First-principles data

Compound & Symmetry & Method & Result \\
\hline
Sc$_3$NiIr & Pmmn & DFT (r2SCAN) & shortest Ni–Ir distance 2.45 Å; shortest Sc–Ni distance 2.60 Å \\
CaAg$_2$(CO$_3$)$_2$ & P$\bar{3}$ & r²SCAN+rVV10 & shortest C–O distance 1.29 Å; shortest Ag–O distance 2.30 Å; shortest Ca–O distance 2.32 Å \\
Na$_2$Li$_2$MoO$_4$ & P$\bar{1}$ & r²SCAN+U & shortest Li–O distance 1.92 Å; shortest Mo–O distance 2.02 Å; shortest Na–O distance 2.32 Å \\
Ti$_3$TaN$_4$ & Pm$\bar{3}$m & DFT (r2SCAN) & shortest Ta–N distance 2.14 Å; shortest Ti–N distance 2.14 Å \\
CaYZn2Al2 & P-3m1 & DFT (r2SCAN) & shortest Zn–Al distance 2.60 Å; shortest Y–Zn distance 3.05 Å; shortest Ca–Al distance 3.31 Å \\
Ti$_3$SbTe$_3$ & P6$_3$/m & r²SCAN+rVV10 & shortest Ti–Te distance 2.75 Å; shortest Ti–Sb distance 2.80 Å \\
C$_8$H$_3$BrO$_4$Zn & P2$_1$/c & r²SCAN+rVV10 & shortest H–C distance 1.08 Å; shortest C–O distance 1.26 Å; minimum C–C interatomic distance 1.38 Å; shortest C–Br distance 1.89 Å; shortest Zn–O distance 1.91 Å \\
AgCu$_2$GaS$_4$ & I$\bar{4}$2m & DFT (r2SCAN) & shortest Cu–S distance 2.27 Å; shortest Ga–S distance 2.28 Å; shortest Ag–S distance 2.48 Å \\